formula; symmetry; functional; result
Mg7Ga3; #12; r2SCAN; "mean Bader charge (Mg) 1.32 e; mean Bader charge (Ga) -3.08 e"
La2NiN2; #139; r2SCAN; "nearest neighbours (Ni–N) 1.87 Å; nearest neighbours (La–N) 2.39 Å"